Computed values

We ran LAK on NaIn4I5 in R-3m (remark: doubtful: it includes the strain energy of another functional's geometry) and found that its E$_f$ is -0.95 eV per atom.
When S2 Se4 Sn5 Te4 in P3m1 is calculated with rev-vdW-DF2, the E$_f$ is -0.24 eV per atom.
We ran SevenNet-0 (machine-learned potential) on Cd1 Cu4 O6 Sr1 in Pmm2 and found that its E$_f$ is -1.04 eV per atom.
When Pb1 Ti5 in Cmmm is calculated with SOGGA11, the E$_f$ is -0.12 eV per atom.
We ran r2SCAN+rVV10 on S1 Te3 W1 Zr1 in P3m1 and found that its E$_f$ is -0.53 eV per atom.
We ran SCAN on Co2 Cu3 Mo3 in R32 (remark: doubtful: it includes the strain energy of another functional's geometry) and found that its E$_f$ is 0.43 eV per atom.
When Sr2P2O5 in Immm is calculated with r²SCAN, the E$_f$ is -2.07 eV per atom.
We ran r²SCAN on Ba1 Ge1 Na2 S1 Se3 in P1 and found that its E$_f$ is -1.33 eV per atom.
We ran rVV10 on C17H15NO4 in P1 (remark: doubtful: the cell isn't fully relaxed) and found that its E$_f$ is -0.19 eV per atom.
We ran r²SCAN on Al1 Ga2 Hf1 Zn3 in C2/m (C2/m ordering, 33% unlike pairs) and found that its E$_f$ is -0.18 eV per atom.
We ran r²SCAN on ordered Mg$_{0.125}$Cd$_{0.875}$O in Cm and found that its E$_f$ is -1.39 eV per atom.
When Sn4SSeTe2 in C2/m is calculated with optB86b-vdW (remark: doubtful: it includes the strain energy of another functional's geometry), the E$_f$ is -0.42 eV per atom.